Calculated properties

Task: estimate the ωB97X-D3(BJ) result for the gas-phase reaction of RhCl3 with Cl2 giving the oxidative-addition product RhCl5 (remark: a ground state's spin is unsure; the path may end in a higher isomer of the product).
Answer: reaction entropy at 298 K and 1 bar -138.3 J/(mol K) and zero-point contribution to the reaction enthalpy 3.9 kJ/mol

Q: What does DD-PBE0 on HSE06 geometries give for the point defect Ta_i in 4H-silicon carbide (4H polytype, charge +2, spin 1/2, about Cs symmetry, nucleus: C with 4 Si at 1.77 to 1.90 Å, 4.09 Å from the atom with the most spin, mean of 2 alike)?
A: The isotropic ¹³C hyperfine coupling a is 10.6 MHz, the axial ¹³C hyperfine coupling b (A∥ = a + 2b) is 1.37 MHz and the net spin on the atom (in its Voronoi cell) is 0.010 electrons.

Task: estimate the rev-vdW-DF2 result for the elementary step H2* → 2 H* on the Al/Co-terminated (110) surface of CoAl bearing 7.7 preadsorbed Cl per nm² (surface cell area 0.91 nm²) (remark: not checked against measurements; it may split as it lands).
Answer: reaction energy (each species adsorbed separately) -0.92 eV

Q: What does DD-PBE0 on HSE06 geometries give for the (P_Si + F_O) complex in zircon-type hafnium orthosilicate (charge +1, spin 1/2, about Cs symmetry, nucleus: Hf with 7 O at 2.09 to 2.26 Å and 1 F at 2.22 Å, 3.52 Å from the atom with the most spin) (remark: this charge is never the stable one)?
A: The net spin on the atom (in its Voronoi cell) is 0.011 electrons.

Q: What does r²SCAN ΔSCF on r²SCAN+rVV10 geometries give for a C atom (bonded to H and 2 C, and to Si of the surface) of intact adsorbed RuCp2 on bare C54-TiSi2(001) (coverage 0.64 per nm²) (remark: its lab check passed, but had no case like this; the thin slab distorts; the surface is metastable, as it has a lower form; partly dissociated, with a bond stretched by over 18%; a bond of the surface opens)?
A: The core-level C 1s binding energy (from the Fermi level, calibrated to one measured line) is 284.18 eV.

Q: What does PBE0-D3(BJ) on r²SCAN+rVV10 geometries give for the reaction In-O + H2S → In-SH + H-O of one molecule with one In-O bond in In2O3 (amorphous) (one In–O bond (2.36 Å, chosen for a low saddle-point energy), In under attack 6-fold coordinated by O, leaving O 4-fold by In at 93°, 93° and 134° to the bond) (remark: a learned potential made the glass)?
A: The calculated gap of the cell at Γ (before the molecule comes) is 2.79 eV.

Task: estimate the transition-state theory on HSE06-D3(BJ)//r²SCAN+rVV10 with a CCSD(T) cluster correction result for the etch step (*N)2(*NH)Si(SH) + HF(g) → (*N)2(*NH)SiF + H2S(g) (HF replacing SH) on β-Si3N4(0001) with 6.0 NH2 and 6.0 NH per nm² (1.50 nm² cell) (remark: r2SCAN+rVV10 missed its lab check on barriers).
Answer: log10 of the rate constant of crossing the barrier in s⁻¹ (from the adsorbed state, 25 °C) -26.4, log10 of the rate constant of crossing the barrier in s⁻¹ (from the adsorbed state, 250 °C) -9.7 and log10 of the rate constant of crossing the barrier in s⁻¹ (from the adsorbed state, 600 °C) -0.7

Q: What does r²SCAN+rVV10 give for a shorted capacitor of wurtzite Al0.67Sc0.33N (0001) on Al(111) and under Ru(0001) (8 cation planes thick, ordered alloy with zigzag chains of the rarer cation, fcc Al and hcp Ru strained to fit the film, abrupt single-domain model, polarized away from the top interface, at the interface that the polarization points toward) (remark: not checked against measurements)?
A: The areal density of contacts from the film's Al to the electrode's Al is 3.6 per nm², the shortest length of contacts from the film's Al to the electrode's Al is 2.75 Å, the mean length of contacts from the film's Al to the electrode's Al is 2.75 Å, the areal density of contacts from the film's Sc to the electrode's Al is 10.9 per nm², the shortest length of contacts from the film's Sc to the electrode's Al is 3.12 Å and the mean length of contacts from the film's Sc to the electrode's Al is 3.12 Å.